Computed values

Within r²SCAN, Sc₃ZnC (Pm3̄m, cubic) is found to have a net magnetic moment of 0.18 μB per atom.

Within r²SCAN, V₃MoRh₂ (Cmmm, orthorhombic) is found to have a net magnetic moment of 0.49 μB per atom.

Within r²SCAN, Fr₃CrH₆ (Fm3̄m, cubic) is found to have a net magnetic moment of 0.00 μB per atom.

HfFe₄B₄ (P4₂/nmc, tetragonal) was studied in r²SCAN, where its net magnetic moment equals 0.00 μB per atom.

Within r²SCAN+rVV10, Pb₂YUS₆ (R3, rhombohedral) is found to have a net magnetic moment of 0.00 μB per atom.

Within r²SCAN+U, ZnCr₂O₆ (C2/m, monoclinic) is found to have a net magnetic moment of 0.00 μB per atom.

Ti₂MoNi₉ (P4/mmm, tetragonal) was studied in r²SCAN, where its net magnetic moment equals 0.18 μB per atom.

LiFeMoO4Cl (P21/m) was studied in r²SCAN+U, where its net magnetic moment equals 0.00 μB per atom.